DFT results

diamond (carbon), (110) face, slab thickness 5.0 Å, H-passivated by r2SCAN → computed band gap 2.77 eV; vs observed: bulk C (diamond, Fd-3m): band gap = 5.33 eV (indirect)
rhombohedral Mo6SbS8 (No. 148), neutral sulfur vacancy defect (next to 4 Mo), 30-atom supercell, elemental reference states by PBEsol → E_form 1.73 eV
hexagonal NbC (niobium(IV) carbide) (No. 194), (10-10) face, film thickness 5.4 Å by r2SCAN → mean density of states in a window of roughly ±0.2 eV centred on E_F 0.408 states/eV per atom
Al2GeSiO7 (Cm), (010) surface, 3.9 Å film by PBEsol → electron affinity χ 4.55 eV
hexagonal YLaH6O6 (No. 174) by WC (remark: doubtful: it includes the strain energy of another functional's geometry) → formation energy per atom -2.07 eV per atom
trigonal In3Ni2 (No. 164), (10-10) face, film thickness 7.7 Å by PBE → work function Φ 4.25 eV
rhombohedral Ag (elemental silver) (No. 166), (11-20) face, film thickness 4.3 Å by PBEsol → work function Φ 4.38 eV; vs observed: Ag (Fm-3m): work function = 4.7 eV (mean of literature values)
rhombohedral Ni3TeP3Cl3 (No. 146), atomically thin sheet, 2-layer by LDA → computed band gap 0.00 eV
SnHfO3 (R-3), sheet, 1 layer by HSE06@PBE → computed band gap 4.67 eV
rhombohedral ordered Ga0.5Al1.5O3 (No. 146), neutral aluminum-on-gallium antisite defect, 40-atom supercell, elemental reference states by revPBE (remark: doubtful: it includes the strain energy of another functional's geometry) → E_form -2.95 eV
LuReNiAl (F-43m), (110) surface, 6.7 Å film by PBEsol → mean density of states in a window of roughly ±0.2 eV centred on E_F 1.010 states/eV per atom
monoclinic Pd3Ir (No. 11) by PBEsol → volume per atom 14.4 A^3/atom
Y2ScAlN4 (R-3m) by SevenNet-0 (machine-learned potential) → G_VRH 84.21 GPa, aggregate Young's modulus Y (VRH) 220.6 GPa, c11 296.4 GPa, c12 155.4 GPa, c13 126.8 GPa, c33 331.3 GPa
CuPt-ordered GaP0.5As0.5, neutral gallium-on-phosphorus antisite defect, 28-atom supercell, elemental reference states by PBE (remark: doubtful: it includes the strain energy of another functional's geometry) → E_form 2.50 eV
Ca2N (R-3m), (11-20) surface, 8.9 Å film by r2SCAN → mean NN distance 2.287 Å, separation of the film's two opposite outermost atomic planes 7.113 Å, minimum nearest-neighbour distance 2.202 Å
monoclinic In2AlSc3N6 (No. 8) by PET-MAD-S 1.6+D3(BJ) (machine-learned potential) → polycrystalline shear wave velocity 4.798 km/s, elastic-constant Debye temperature T_D 709.4 K
rhombohedral InSbTe3 (No. 160), atomically thin sheet, 3-layer by PBE+D3(BJ) → mean NN distance 2.973 Å, thickness excluding van der Waals radii 26.69 Å, average layer-to-layer distance 9.797 Å
rhombohedral TaGaC2 (No. 160), (11-20) face, film thickness 6.9 Å by PBE0@PBE → valence band maximum below the vacuum level 4.98 eV
L12-ordered PtFe3, (111) face, film thickness 8.6 Å by PBE → mean density of states in a window of roughly ±0.2 eV centred on E_F 1.216 states/eV per atom, spin polarization ratio near the Fermi energy -77.44 %, largest atomic spin magnetic moment 2.833 Bohr magnetons
BiSbSe2I2 (Pmn21), P substituting for Se (next to 1 Bi and 2 Sb), 1 in 8 by PBE+D3 (remark: doubtful: it includes the strain energy of another functional's geometry) → substitutional energy 1.74 eV
SnSSe, chlorine-for-sulfur substitution in a sheet, doped with 14.3% chlorine by HSE06 → computed largest spacing between adjacent energy levels near the Fermi level 1.604 eV, computed highest occupied to lowest unoccupied eigenvalue gap 0.000 eV, largest atomic spin magnetic moment 0.097 Bohr magnetons
VSi2, (0001) film, about 11 Å thick by PBEsol (remark: doubtful) → unit cell dimension a 4.526 Å, cell length b 7.839 Å, mean NN distance 2.471 Å, thickness excluding van der Waals radii 8.577 Å
cubic Na2O (disodium oxide) (No. 225), (111) face, film thickness 19.2 Å by r2SCAN → electron affinity χ 1.06 eV
orthorhombic ReMo3S8 (No. 44), neutral rhenium-on-molybdenum antisite defect (site 1 of 2), 24-atom supercell by PBE+D3(BJ) → average outward displacement of the defect's nearest neighbors -0.008 Å, maximum host-atom displacement Δr_max 0.080 Å
CoNi3 (I4/mmm), neutral Ni-on-Co antisite, 32-atom cell, Ni-rich by PBEsol → E_form -0.05 eV
monoclinic Sn3TaSe8 (No. 12), atomically thin sheet, 2-layer by rev-vdW-DF2 (remark: doubtful) → mean density of states in a window of roughly ±0.2 eV centred on E_F 0.249 states/eV per atom
monoclinic Sn2ZnNa6 (No. 12), (010) face, film thickness 5.4 Å by PBEsol → mean NN distance 2.844 Å, separation of the film's two opposite outermost atomic planes 3.278 Å, minimum nearest-neighbour distance 2.546 Å
monoclinic MgCaC4 (No. 8), neutral magnesium interstitial, 24-atom supercell, elemental reference states by PET-OMat-S (machine-learned potential) → E_form 1.06 eV
cubic Zn2AgAu (No. 225) by r2SCAN+rVV10 → mean density of states in a window of roughly ±0.2 eV centred on E_F 0.224 states/eV per atom, Fermi velocity averaged over the Fermi surface 14.97 10⁵ m/s
monoclinic ordered In0.5Ga0.5As (No. 8), sulfur-for-arsenic substitution (site 6 of 6), doped with 8.33% sulfur by r2SCAN → unit cell dimension a 21.60 Å, cell length b 4.164 Å, lattice parameter c 7.275 Å, ⟨d⟩ from the doped site to its 4 NNs 2.585 Å, ΔV_atom/V_atom 0.656 %
monoclinic NiPdSi2 (No. 11), neutral palladium vacancy defect, 32-atom supercell, elemental reference states by PBE → E_form 2.18 eV
cubic AlMn3Ni4 (No. 229) by r2SCAN → mean density of states in a window of roughly ±0.4 eV centred on E_F 0.502 states/eV per atom, spin polarization ratio near the Fermi energy -34.92 %, largest atomic spin magnetic moment 3.684 Bohr magnetons